Calculated properties

Compound  Space group  Case  Method  Result
Ta2NbMoCo8  P3m1  neutral Ta vacancy (next to 12 Co, 1 Mo and 3 Nb), 36-atom cell  PBEsol+DMFT  long-time d-shell moment in the paramagnet (maximum over sites) 0.346 μ_B; instantaneous d-shell moment (maximum over sites) 1.812 μ_B
La3Au2Si4  C2/m, monoclinic  (001)-oriented surface, 8.3 Å thick film  HSE12  theoretical bandgap 0.00 eV